Calculated properties

With HSE06 hybrid DFT, we obtain for a free-standing 2D crystal of Mo1 Se1 Te1 (two layers, turned 180°, Se over Te) (remark: doubtful) an EA of 3.30 eV. With DFT (PBE), we obtain for orthorhombic As2 Nb3 P4 Ta3 in Pmm2 (2 + 2 superlattice) a density of 9.185 g/cm³, an average nearest-neighbor distance of 2.545 Å, a lattice parameter a of 3.395 Å, a cell parameter along the b axis of 10.11 Å, a lattice constant c of 11.54 Å and a mean Nb–neighbor distance (6 nearest neighbors) of 2.573 Å.